Calculated properties

At the PBEsol level, PtLaSiN (P4/nmm) shows a bulk elastic modulus of 159 GPa.
According to HSE06, Ba$_{4}$AsSe$_{2}$F (P2/m) has a calculated minimum direct band gap of 1.362 eV.